{"compound": "NaHg2", "space_group": "P6/mmm", "method": "DFT-r2SCAN", "magnetic moment per atom [μ_B/atom]": 0.0}
{"compound": "Mn2TaGa (331)", "space_group": "Fm-3m", "method": "DFT-r2SCAN", "surface energy per unit area [J m⁻²]": 2.0}
{"compound": "SrSiN2", "space_group": "P21/c", "system": "B-on-Si substitution (BSi)", "method": "the study of a defect (r2SCAN, against HSE06's band edges, with one trapped carrier's self-interaction removed)", "formation energy of the defect with the Fermi level at mid-gap, under growth conditions that favour it [eV]": 1.48}
{"compound": "Ag24In7Si", "space_group": "Pm-3m", "method": "DFT-r2SCAN", "ΔEf [eV/atom]": 0.0}
{"compound": "Th2HfO6", "space_group": "Immm", "method": "r2SCAN+rVV10", "density [g cm⁻³]": 10.30, "E_compound − E_competing phases [meV per atom]": 109, "cohesive energy [eV/atom]": 8.07}
{"compound": "Zn7Ge(SH)16 (201)", "space_group": "C2", "method": "DFT-r2SCAN", "surface energy per unit area [J m⁻²]": 0.2}
{"compound": "RuMo2Te4", "space_group": "P-1", "method": "DFT-HSE06", "calculated electronic band gap [eV]": 0.4}
{"compound": "Ho4PtAl", "space_group": "F-43m", "method": "DFT-r2SCAN", "mean energy for a set of vacant lattice sites [eV]": 1.50}
{"compound": "HfGa7Sb8", "space_group": "F-43m", "method": "r2SCAN+rVV10", "shear modulus of elasticity [GPa]": 22, "Young's modulus (Y) [GPa]": 58}
{"compound": "ZnHfO3", "space_group": "R-3", "method": "DFT-r2SCAN", "density [g cm⁻³]": 8.41, "E_compound − E_competing phases [meV per atom]": 114, "cohesive energy [eV/atom]": 6.09}
{"compound": "La4PtSe3", "space_group": "Cmmm", "method": "DFT-HSE06", "calculated electronic band gap [eV]": 0.0}
{"compound": "Gd2NH3", "space_group": "I-42d", "method": "DFT-r2SCAN", "B0 [GPa]": 81}
{"compound": "ZrAgCd", "space_group": "Pnma", "method": "DFT-r2SCAN", "ΔEf [eV/atom]": -0.1}
{"compound": "Sc4SiS2", "space_group": "Cmcm", "method": "DFT-r2SCAN", "B0 [GPa]": 95}
{"compound": "SrPdO3", "space_group": "Pnma", "method": "r2SCAN+rVV10", "shear modulus of elasticity [GPa]": 70, "Young's modulus (Y) [GPa]": 183}
{"compound": "Ti3S4", "space_group": "C2/m", "method": "DFT-r2SCAN", "mean atomic volume [A^3/atom]": 17}